Formula; Space group; System; Theory; Result; experiment
C₈H₇NO₂; P2₁; at 1 GPa; r2SCAN+D3(BJ); "unit-cell edge length b 6.989 Å; c 12.13 Å; ρ_calc 1.597 g/cm³; average nearest-neighbour interatomic distance 1.129 Å; shortest O–neighbor distance in the first coordination shell 1.226 Å; longest O bond length in the first coordination shell 1.227 Å"; -
plutonium; Fddd; -; DFT (r2SCAN); "unit-cell edge length b 5.575 Å; ρ_calc 23.45 g/cm³; average nearest-neighbour interatomic distance 2.388 Å; shortest Pu–neighbor distance in the first coordination shell 2.388 Å; longest Pu bond length in the first coordination shell 2.388 Å"; density 17.14 g/cm³ (γ, high-temperature phase)